Crystal; Space group; Case; Functional; Calculated energy gap [eV]
CaIn2I4; C2/m; -; r²SCAN+rVV10; 2.5
BaMo0.5Nb0.5O3; Pm-3m; random substitutional alloy; HSE; 0.5
Sr3V0.75Ti1.25O7; I4/mmm; random alloy; HSE; 2.5
CAs2O5; P1; -; r²SCAN+rVV10; 4.4